DFT results

We ran CHGNet 0.3.0 (machine-learned potential) on LaTaSbO6 [P312] and found that its c44 is 25.61 GPa, its ν_VRH is 0.395, its longitudinal sound velocity v_l (polycrystalline) is 4.819 km/s, its shear sound speed (polycrystalline) is 2.008 km/s and its elastic-constant Debye temperature T_D is 273.9 K.
When Au4Rh4Zr [I4/mmm, no. 139] is calculated with PET-OMat-S (machine-learned potential), the c44 is 100.3 GPa, the ν_VRH is 0.331, the longitudinal sound velocity v_l (polycrystalline) is 4.348 km/s, the shear sound speed (polycrystalline) is 2.187 km/s and the elastic-constant Debye temperature T_D is 287.8 K.
We ran HSE on Mo3V [Fm-3m, no. 225] (at 5 GPa) and found that its c44 is 95.37 GPa, its ν_VRH is 0.315, its longitudinal sound velocity v_l (polycrystalline) is 6.874 km/s, its shear sound speed (polycrystalline) is 3.572 km/s and its elastic-constant Debye temperature T_D is 488.1 K.
We ran MACE-MPA-0 (machine-learned potential) on ordered Mg0.5Cd0.5SiAs2 [I-4, no. 82] and found that its c44 is 34.98 GPa, its ν_VRH is 0.338, its longitudinal sound velocity v_l (polycrystalline) is 4.884 km/s, its shear sound speed (polycrystalline) is 2.414 km/s and its elastic-constant Debye temperature T_D is 278.1 K.
When Mo5Sb4 [I4/m, no. 87] is calculated with MACE-MPA-0 (machine-learned potential), the c44 is 74.26 GPa, the ν_VRH is 0.300, the longitudinal sound velocity v_l (polycrystalline) is 4.421 km/s, the shear sound speed (polycrystalline) is 2.363 km/s and the elastic-constant Debye temperature T_D is 292.9 K.
We ran PET-MAD-S 1.6 (machine-learned potential) on TiAgZn6 [P4/mmm] and found that its c44 is 54.29 GPa, its ν_VRH is 0.318, its longitudinal sound velocity v_l (polycrystalline) is 4.346 km/s, its shear sound speed (polycrystalline) is 2.246 km/s and its elastic-constant Debye temperature T_D is 305.0 K.
We ran SevenNet-0 (machine-learned potential) on Co5Mn2 [R-3m, no. 166] and found that its c44 is 73.09 GPa, its ν_VRH is 0.367, its longitudinal sound velocity v_l (polycrystalline) is 7.017 km/s, its shear sound speed (polycrystalline) is 3.219 km/s and its elastic-constant Debye temperature T_D is 488.6 K.
We ran MACE-MPA-0 (machine-learned potential) on RuCo8 [I4/mmm, no. 139] and found that its c44 is 141.6 GPa, its ν_VRH is 0.276, its longitudinal sound velocity v_l (polycrystalline) is 6.062 km/s, its shear sound speed (polycrystalline) is 3.374 km/s and its elastic-constant Debye temperature T_D is 498.4 K.
We ran PET-OMat-S (machine-learned potential) on Ti4PtAl5 [P4/mmm] and found that its c44 is 104.8 GPa, its ν_VRH is 0.271, its longitudinal sound velocity v_l (polycrystalline) is 6.129 km/s, its shear sound speed (polycrystalline) is 3.435 km/s and its elastic-constant Debye temperature T_D is 452.0 K.
When Pt6TiIn [P4/mmm, no. 123] is calculated with PET-MAD-S 1.6 (machine-learned potential), the c44 is 83.55 GPa, the ν_VRH is 0.310, the longitudinal sound velocity v_l (polycrystalline) is 4.006 km/s, the shear sound speed (polycrystalline) is 2.100 km/s and the elastic-constant Debye temperature T_D is 279.5 K.
We ran HSE on ZrRu2N [P4/nmm] (remark: doubtful: the cell is unstable against strain in DFT) and found that its c44 is 118.8 GPa, its ν_VRH is 0.286, its longitudinal sound velocity v_l (polycrystalline) is 6.870 km/s, its shear sound speed (polycrystalline) is 3.759 km/s and its elastic-constant Debye temperature T_D is 530.5 K.
We ran PET-OMat-S (machine-learned potential) on Nb2Co3 [I4/mmm] and found that its c44 is 65.98 GPa and its ν_VRH is 0.363.
We ran MACE-MPA-0 (machine-learned potential) on Co3RhNb2 [R-3m, no. 166] and found that its c44 is 76.23 GPa, its ν_VRH is 0.353, its longitudinal sound velocity v_l (polycrystalline) is 5.893 km/s, its shear sound speed (polycrystalline) is 2.812 km/s and its elastic-constant Debye temperature T_D is 395.8 K.
When B5P2AsSb2 [R3m, no. 160] is calculated with PET-MAD-S 1.6 (machine-learned potential), the c44 is 97.59 GPa, the ν_VRH is 0.177, the H_V (empirical estimate) is 16.48 GPa, the longitudinal sound velocity v_l (polycrystalline) is 7.503 km/s, the shear sound speed (polycrystalline) is 4.699 km/s and the elastic-constant Debye temperature T_D is 630.4 K.
When Ga2AlN2P [P3m1, no. 156] is calculated with MACE-MPA-0 (machine-learned potential), the c44 is 51.52 GPa, the ν_VRH is 0.281, the H_V (empirical estimate) is 8.341 GPa, the longitudinal sound velocity v_l (polycrystalline) is 6.357 km/s, the shear sound speed (polycrystalline) is 3.508 km/s and the elastic-constant Debye temperature T_D is 484.0 K.
We ran MACE-MPA-0 (machine-learned potential) on CdPbSTe [R3m, no. 160] and found that its c44 is 16.33 GPa, its ν_VRH is 0.441, its longitudinal sound velocity v_l (polycrystalline) is 2.754 km/s, its shear sound speed (polycrystalline) is 0.894 km/s and its elastic-constant Debye temperature T_D is 99.87 K.
We ran MEAM (force field) on MnNi4 [I4/m] and found that its c44 is 101.6 GPa, its ν_VRH is 0.320, its longitudinal sound velocity v_l (polycrystalline) is 5.762 km/s, its shear sound speed (polycrystalline) is 2.967 km/s and its elastic-constant Debye temperature T_D is 441.7 K.
We ran PET-OMat-S (machine-learned potential) on CsNa2As [R-3m] and found that its c44 is 3.70 GPa, its ν_VRH is 0.232, its longitudinal sound velocity v_l (polycrystalline) is 2.704 km/s, its shear sound speed (polycrystalline) is 1.597 km/s and its elastic-constant Debye temperature T_D is 159.5 K.
We ran GGA-PBEsol on RhSrBr6 [R-3m, no. 166] and found that its c44 is 11.44 GPa and its largest local magnetic moment (spin contribution) is 0.466 μB.
We ran PET-OMat-S (machine-learned potential) on ordered Zr4FeIn0.5Ga2.5 [I4/mmm, no. 139] (remark: doubtful: it relaxed to a cell whose proportions differ from the given one's by over 8%) and found that its c44 is 37.04 GPa, its ν_VRH is 0.362, its longitudinal sound velocity v_l (polycrystalline) is 4.460 km/s, its shear sound speed (polycrystalline) is 2.073 km/s and its elastic-constant Debye temperature T_D is 261.3 K.
When Ru4MoNb5 [P4/mmm, no. 123] is calculated with SevenNet-l3i5 (machine-learned potential), the c44 is 48.08 GPa and the ν_VRH is 0.453.
We ran r²SCAN on Al3FeZr2 [P63/mmc, no. 194] (remark: not the ground state; doubtful) and found that its c44 is 86.55 GPa, its largest local magnetic moment (spin contribution) is 2.433 μB, its ν_VRH is 0.212, its longitudinal sound velocity v_l (polycrystalline) is 6.742 km/s, its shear sound speed (polycrystalline) is 4.076 km/s and its elastic-constant Debye temperature T_D is 522.5 K.
We ran MACE-MPA-0 (machine-learned potential) on Ba4PbO5 [I4/m] and found that its c44 is 31.49 GPa, its ν_VRH is 0.288, its longitudinal sound velocity v_l (polycrystalline) is 4.178 km/s, its shear sound speed (polycrystalline) is 2.279 km/s and its elastic-constant Debye temperature T_D is 273.6 K.
We ran r²SCAN on SnIrMnHf [F-43m, no. 216] and found that its c44 is 118.8 GPa, its ν_VRH is 0.273, its longitudinal sound velocity v_l (polycrystalline) is 5.056 km/s, its shear sound speed (polycrystalline) is 2.824 km/s and its elastic-constant Debye temperature T_D is 371.1 K.